First-principles data

With DFT-r2SCAN, we obtain for an O atom (bonded to 3 In and 1 Ga; 2.99 Å from the defect) at an O vacancy holding one H (charge +1; as H on metal; the missing O was bonded to 2 In and 2 Ga; nearest metals Ga at 1.8 Å, In at 2.2 Å, Ga at 2.3 Å, In at 2.4 Å and Ga at 3.4 Å) in amorphous In-Ga oxide (In:Ga = 2:1) (remark: such values missed their lab check; a learned potential made the glass; the structure isn't a minimum in HSE06; the sign means little, as η is near 1) a ¹⁷O quadrupole coupling C_Q (eQV_zz/h) of -3.22 MHz and a quadrupolar asymmetry parameter η_Q of 0.97.
Calculations on an O atom (bonded to 3 In and 1 Zn; 3.42 Å from the defect) at an O vacancy (charge +2; the missing O was bonded to 2 In and 1 Ga; nearest metals Ga at 2.0 Å, In at 2.2 Å, In at 2.5 Å, Ga at 3.3 Å and Zn at 3.6 Å) in amorphous In-Ga-Zn oxide (In:Ga:Zn = 2:1:2) with LAK on r²SCAN geometries (remark: such values missed their lab check; a learned potential made the glass; includes a lasting rearrangement of the glass) yield a ¹⁷O quadrupole coupling C_Q (eQV_zz/h) of 1.20 MHz.
Calculations on an O atom (bonded to 1 In and 2 Ga at 1.84 to 2.20 Å) in amorphous multicomponent oxide with In, Ga and Zn cations in a mole ratio of 2:3:1 (pristine, quenched model 7) with LAK on r²SCAN geometries (remark: such values missed their lab check; a learned potential made the glass) yield a ¹⁷O quadrupole coupling C_Q (eQV_zz/h) of 4.28 MHz.
With r²SCAN with semicore states, we obtain for an O atom (bonded to 3 In and 1 Zn at 2.10 to 2.23 Å) in amorphous multicomponent oxide with In, Ga and Zn cations in a mole ratio of 3:1:1 (pristine, quenched model 8) (remark: such values missed their lab check; a learned potential made the glass) a ¹⁷O quadrupole coupling C_Q (eQV_zz/h) of -2.60 MHz.
With DFT-r2SCAN, we obtain for an O atom (bonded to 3 In; to 4 In without the defect; 2.58 Å from the defect) at an O vacancy with one H 3.2 Å away (charge -1; as H on metal; the missing O was bonded to 3 In and 1 Ga; the metals nearest to the vacant site are Zn at 1.4 Å, In at 1.8 Å, In at 2.3 Å, Ga at 3.0 Å and Ga at 3.5 Å) in low-density amorphous InGaZnO₄ (5.53 g/cm³) (remark: such values missed their lab check; a learned potential made the glass; metals trap two of the electrons, and in HSE06 such forms are almost never as stable as charge +1; includes a lasting rearrangement of the glass) a ¹⁷O quadrupole coupling C_Q (eQV_zz/h) of 5.07 MHz and a quadrupolar asymmetry parameter η_Q of 0.86.
With HSE06 on r²SCAN geometries, we obtain for an O atom (bonded to 3 In and 1 Zn; 3.86 Å from the defect) at interstitial H (charge -1; as a hydroxyl; nearest metals In at 2.4 Å, Zn at 2.5 Å, Zn at 2.5 Å, In at 2.6 Å and Zn at 3.4 Å) in amorphous In-Zn mixed oxide with a molar In-to-Zn ratio of 1:2 (remark: such values missed their lab check; a learned potential made the glass; it may ionize in a larger cell; metals trap two of the electrons, and in HSE06 such forms are almost never as stable as charge +1) a ¹⁷O quadrupole coupling C_Q (eQV_zz/h) of -1.31 MHz.
With DFT-r2SCAN, we obtain for an O atom (bonded to 1 In and 2 Ga; 3.05 Å from the defect) at an O vacancy holding one H (charge +1; as H on metal; the missing O was bonded to 3 Ga; nearest metals Ga at 1.9 Å, Ga at 1.9 Å, Ga at 2.6 Å, In at 3.2 Å and Ga at 3.3 Å) in amorphous In-Ga mixed oxide with a molar In-to-Ga ratio of 1:2 (remark: such values missed their lab check; a learned potential made the glass) a ¹⁷O quadrupole coupling C_Q (eQV_zz/h) of 6.09 MHz and a quadrupolar asymmetry parameter η_Q of 0.51.
Calculations on an O atom (bonded to 2 Ga and 1 Zn; 3.60 Å from the defect) at an O vacancy (charge +2; the missing O was bonded to 2 Ga and 1 Zn; nearest metals Zn at 2.2 Å, Ga at 2.9 Å, Ga at 3.4 Å, Ga at 3.4 Å and Zn at 3.4 Å) in amorphous Ga-Zn mixed oxide with a molar Ga-to-Zn ratio of 2:1 with LAK on r²SCAN geometries (remark: such values missed their lab check; a learned potential made the glass; includes a lasting rearrangement of the glass) yield a ¹⁷O quadrupole coupling C_Q (eQV_zz/h) of -4.48 MHz.
With HSE06 on r²SCAN geometries, we obtain for an O atom (bonded to 3 In; 2.74 Å from the defect) at interstitial H (charge +1; as a hydroxyl; nearest metals In at 2.6 Å, In at 2.6 Å, In at 2.6 Å, In at 2.7 Å and Zn at 2.8 Å) in amorphous In-Zn mixed oxide with a molar In-to-Zn ratio of 2:1 (remark: such values missed their lab check; a learned potential made the glass; includes a lasting rearrangement of the glass) a ¹⁷O quadrupole coupling C_Q (eQV_zz/h) of 5.20 MHz.
Calculations on an O atom (bonded to 3 In and 1 Zn; 3.96 Å from the defect) at interstitial H (charge +1; as a hydroxyl; nearest metals Zn at 2.2 Å, In at 2.5 Å, Zn at 2.5 Å, In at 2.5 Å and In at 2.6 Å) in amorphous multicomponent oxide with In, Ga and Zn cations in a mole ratio of 5:1:6 with DFT-r2SCAN (remark: such values missed their lab check; a learned potential made the glass) yield a ¹⁷O quadrupole coupling C_Q (eQV_zz/h) of 1.92 MHz and a quadrupolar asymmetry parameter η_Q of 0.28.
Calculations on an O atom (bonded to 1 In and 2 Ga; 2.94 Å from the defect) at interstitial H (charge -1; as a hydroxyl; nearest metals Ga at 2.4 Å, Ga at 2.7 Å, In at 2.8 Å, In at 3.0 Å and Ga at 3.1 Å) in amorphous In-Ga-Zn oxide (In:Ga:Zn = 1:4:1) with DFT-r2SCAN (remark: such values missed their lab check; a learned potential made the glass; metals trap two of the electrons, and in HSE06 such forms are almost never as stable as charge +1) yield a ¹⁷O quadrupole coupling C_Q (eQV_zz/h) of -4.46 MHz and a quadrupolar asymmetry parameter η_Q of 0.77.
Calculations on an O atom (bonded to 4 In; 3.17 Å from the defect) at interstitial H (charge +1; as a hydroxyl; nearest metals In at 2.7 Å, In at 2.7 Å, In at 2.8 Å, Ga at 3.1 Å and In at 3.5 Å) in amorphous In-Ga mixed oxide with a molar In-to-Ga ratio of 3:1 with HSE06 on r²SCAN geometries (remark: such values missed their lab check; a learned potential made the glass; the sign means little, as η is near 1) yield a ¹⁷O quadrupole coupling C_Q (eQV_zz/h) of 3.20 MHz.
Calculations on an O atom (bonded to 2 In and 2 Ga; 3.42 Å from the defect) at an O vacancy (charge +2; the missing O was bonded to 1 In, 1 Ga and 2 Zn; nearest metals Ga at 2.5 Å, In at 2.6 Å, Zn at 2.6 Å, Zn at 3.4 Å and Ga at 3.5 Å) in amorphous multicomponent oxide with In, Ga and Zn cations in a mole ratio of 1:2:1 with DFT-r2SCAN (remark: such values missed their lab check; a learned potential made the glass; the sign means little, as η is near 1) yield a ¹⁷O quadrupole coupling C_Q (eQV_zz/h) of 2.15 MHz and a quadrupolar asymmetry parameter η_Q of 0.90.
With LAK on r²SCAN geometries, we obtain for an O atom (bonded to 2 Ga and 1 Zn at 1.85 to 2.06 Å) in amorphous multicomponent oxide with In, Ga and Zn cations in a mole ratio of 1:1:2 (pristine, quenched model 7) (remark: such values missed their lab check; a learned potential made the glass) a ¹⁷O quadrupole coupling C_Q (eQV_zz/h) of 4.11 MHz.
Calculations on an O atom (bonded to 4 In; to 3 In without the defect; 2.67 Å from the defect) at interstitial H (charge -1; as H on metal; nearest metals In at 1.8 Å, In at 2.1 Å, In at 2.8 Å, Ga at 3.1 Å and In at 3.2 Å) in amorphous multicomponent oxide with In, Ga and Zn cations in a mole ratio of 2:1:1 with DFT-r2SCAN (remark: such values missed their lab check; a learned potential made the glass; usually not the lowest form at this charge) yield a ¹⁷O quadrupole coupling C_Q (eQV_zz/h) of 1.19 MHz and a quadrupolar asymmetry parameter η_Q of 0.86.
Calculations on an O atom (bonded to 2 Ga and 1 Zn; to 2 Ga and 2 Zn without the defect; 3.51 Å from the defect) at interstitial H (charge +1; as a hydroxyl; nearest metals Zn at 2.4 Å, Zn at 2.4 Å, Zn at 2.4 Å, Zn at 2.6 Å and In at 2.7 Å) in amorphous In-Ga-Zn oxide (In:Ga:Zn = 1:1:4) with DFT-r2SCAN (remark: such values missed their lab check; a learned potential made the glass; includes a lasting rearrangement of the glass) yield a ¹⁷O quadrupole coupling C_Q (eQV_zz/h) of 4.36 MHz and a quadrupolar asymmetry parameter η_Q of 0.89.